Simulation summary

HgTaO3 (Pm-3m); DFT-PBE; density of states within about 0.2 eV of the Fermi level 0.311 states/eV per atom; shear modulus (Hill average) 67.56 GPa; Young's modulus (Hill average) 182.0 GPa; elastic constant C11 356.9 GPa; elastic constant C12 119.4 GPa; elastic constant C44 45.45 GPa